Calculated properties

Calculations on an O vacancy with added H near the interface of amorphous SiO2 on amorphous InGaZnO4 (model 2) (1.3 Å into the amorphous InGaZnO4 from interface 2) with r²SCAN (remark: one site in one model; a lower structure may be missing; the passivant doesn't stay bonded at the defect; its depth differs with its charge; not checked against measurements) yield a binding energy with respect to atomic H (positive = exothermic binding) at EF = EV of amorphous InGaZnO4 of 5.20 eV, a binding energy with respect to atomic H (positive = exothermic binding) at EF = EV + Eg/2 of amorphous InGaZnO4 of 4.44 eV and an Eb(H) at EF = EC of a-InGaZnO4 (vs. free H atom, Eb > 0 means bound) of 3.69 eV.
With HISS, we obtain for a Si dangling bond (backed by three C) with added H near the interface of SiO2 on the polar faces of 4H-SiC (model 2) (0.8 Å into the 4H-SiC from interface 1, the Si face, (0001), of 4H-SiC against SiO2) (remark: one site in one model; a lower structure may be missing; the same calculation in HSE06 missed its lab check) a dissociation energy for release of a free H atom, defect charge q = 0 in both initial and final states of 3.83 eV, an E_bind relative to an isolated H atom (Fermi energy at the 4H-SiC VBM, positive for exothermic binding) of 1.76 eV, a H binding energy Eb (free-atom reference, positive if bound, EF at 4H-SiC midgap) of 3.60 eV and an energy released on binding a free H atom with the Fermi level at the bottom of the 4H-SiC conduction band of 3.59 eV.